Computed values

compound; symmetry; case; experimental value; theory; remark; result
anti-B-sesquioxide-type magnesium nitride; -; V_N⁰ center (site 2 of 3), 45-site supercell; -; r2SCAN; -; "mean outward shift of the defect site's first shell of neighbours 0.082 Å; largest shift of a host atom 0.214 Å"
tetragonal palladium sulfide (PdS); P4₂/mmc, No. 131; (101) face, thickness t = 6.0 Å; PdS (P42/m): band gap = 1.6 eV (approximate, n-type); PBEsol+DMFT; -; calculated band gap 0.00 eV
monoclinic ordered Ga₀.₆₂₅Al₀.₃₇₅N; Pm, No. 6; In_Ga center (site 2 of 5), 20% In-doped; -; TASK; -; "calculated widest gap near the Fermi level 2.935 eV; calculated gap between filled and empty levels 2.935 eV"
Hf2MoPd; Fm-3m; (110) surface, 11.5 Å film; -; PBEsol+DMFT; -; "largest lasting moment of a d shell in the paramagnet 0.260 μB; largest instantaneous moment of a d shell 1.792 μB; mass enhancement of the quasiparticles 1.083"
(010) orthorhombic Sc-Ni-Zn compound Sc₃NiZn₂ surface; Cmmm, No. 65; thickness t = 6.9 Å; -; PBEsol; -; surface energy 1.57 J/m²
tetragonal dinickel silicide (Ni₂Si); P4/nmm, No. 129; (100) face, thickness t = 8.5 Å; -; LDA; doubtful: it includes the strain energy of another functional's geometry; surface energy 2.24 J/m²
monoclinic Y₃LuW₄N₁₂ (yttrium lutetium tungsten nitride); C2, No. 5; -; -; SevenNet-l3i5 (machine-learned potential); -; "transverse speed of sound in a polycrystal 2.299 km/s; elastic Debye temperature 305.9 K"
monoclinic ordered ScSbSe₀.₅S₂.₅; Pm, No. 6; -; -; r²SCAN+rVV10; -; energy of formation -1.26 eV per atom
tetragonal YSc₄N₅ (yttrium scandium nitride); I4/m, No. 87; -; -; PET-MAD-S 1.6+D3(BJ) (machine-learned potential); -; lowest optical phonon at the zone centre (negative if imaginary) 211.7 cm⁻¹
tetragonal Y-Ag-In compound YAgIn₅; P4/mmm, No. 123; -; -; HSE06; -; density of states within about 0.4 eV of the Fermi level 0.360 states/eV per atom
monoclinic Bi₅SbSe₃Te₆; Cm, No. 8; 2D slab, 2-layer slab; -; LDA; doubtful; ionization potential 5.33 eV
cubic Fe₃Ge (iron germanide); Fm3̄m, No. 225; Ni_Ge center, 1 in every 8 substituted; -; PET-OMat-S (machine-learned potential); -; substitution energy 0.86 eV